At the DFT (PBEsol) level, K2FrF3 (P-3m1, no. 164) shows a B0 of 29 GPa.

At the r2SCAN meta-GGA level, trigonal BaSi2 (P-3m1) (+2.4% uniaxial strain along [0001]) shows an average lateral strain of -0.388 %.

According to r2SCAN+D4, Sr2Bi2O7 (Imma) has a minimum optical phonon frequency ω_min at the Γ point (imaginary modes negative) of 57.81 cm^-1.

According to WC, AlLiRb2Cl6 (Fm-3m, no. 225) has an electron effective mass of 0.50 m_0.

According to DFT-LDA, Al4InSb5 (I-4, no. 82) has a V/N of 29.7 Å^3/atom.

According to DFT-LDA, AlGa3Zn2O8 (R-3m, no. 166) has a calculated minimum direct energy gap of 2.975 eV.

At the PET-MAD-S 1.6+D3(BJ) (machine-learned potential) level, Cd3Mg2Te5 (R3m) shows a κl,avg (300 K) of 4.060 W/(m K), a lattice thermal conductivity perpendicular to the c axis at 300 K of 4.433 W/(m K) and a mean κ_lat of the monoisotopic crystal at T = 300 K of 4.141 W/(m K).

According to r2SCAN meta-GGA, AlInF4 (C2/c) has a V/N of 13.4 Å^3/atom.

According to PET-OMat-S (machine-learned potential), ZrHf2S4Te2 (P3m1, no. 156) (remark: doubtful: it includes the strain energy of another functional's geometry) has an E_f of -1.32 eV per atom.

Measurements on unstrained BiAlO3 (rhombohedral, R3c) find a static permittivity of 94.2 (ceramic, 298 K). According to DFT (PBEsol), rhombohedral BiAlO3 (R3c) (+1.6% biaxial strain in the (11-20) plane) has a total (electronic + ionic) dielectric constant of 48.2.

At the SevenNet-0 (machine-learned potential) level, CsLi2Sb (Pmmn) shows an E_f of -0.56 eV per atom.

At the r2SCAN+D3(BJ) level, PtSn3S4Se4 (P3m1, no. 156) shows a minimum optical phonon frequency ω_min at the Γ point (imaginary modes negative) of 71.02 cm^-1.

In the lab, GaP0.6As0.4 (alloy, F-43m) shows a smallest direct gap of 2.16 eV (polycrystal, 1e+17 carriers per cm³, 300 K, electroreflectance). At the HSE06 hybrid DFT level, Ga5P3As2 (R3m, no. 160) shows a calculated minimum direct energy gap of 2.058 eV.

At the HSE06 hybrid DFT level, Cu3Ni2Zn (P6/mmm, no. 191) shows a c44 of 46.78 GPa, a polycrystalline Poisson's ratio ν (Hill average) of 0.317, an isotropic aggregate VP of 4.962 km/s, a transverse elastic wave velocity in the polycrystal of 2.570 km/s and a Debye characteristic temperature from elastic data of 365.0 K.

According to HSE06 hybrid DFT, BeZn4S4Te (R3m) (-2.4% uniaxial strain along [11-20]) has a V/N of 20.3 Å^3/atom.

According to r2SCAN+D3(BJ)-ATM, GaCu2ScO4 (P-3m1, no. 164) has a total (electronic + ionic) dielectric constant of 11.0.

At the DFT (PBEsol) level, TaNi2Al (Immm) shows a DOS near EF (about ±0.4 eV) of 0.618 states/eV per atom and a highest Gamma-point phonon wavenumber of the calculated cell of 315.4 cm^-1.

At the HISS level, Zr2C (C2/m) shows a calculated band gap of 0.00 eV.

At the HSE06 hybrid DFT level, Ti6ZnTe2 (P-62m) shows a V/N of 17.7 Å^3/atom.

According to revTPSS, Lu2S2Te (Immm, no. 71) (remark: doubtful: it includes the strain energy of another functional's geometry) has an E_f of -1.96 eV per atom.

According to r2SCAN+SOC, CuV2 (Fmmm, no. 69) has a V/N of 12.6 Å^3/atom.

At the PET-OMAD-S (machine-learned potential) level, Mg3Ir2RhGa3 (P-62m) shows a c44 of 57.62 GPa, a polycrystalline Poisson's ratio ν (Hill average) of 0.336, an isotropic aggregate VP of 4.512 km/s, a transverse elastic wave velocity in the polycrystal of 2.241 km/s and a Debye characteristic temperature from elastic data of 301.3 K.

According to DFT (PBEsol), LiSeSbS (Pm) has a B0 of 39 GPa.

According to DFT (PBEsol), Ag3Na3Sb2 (R-3m, no. 166) has a GH of 14.12 GPa, a Hill-averaged Young's modulus of 36.60 GPa, a c11 of 60.09 GPa, a c12 of 19.34 GPa, a c13 of 15.66 GPa and a c33 of 49.28 GPa.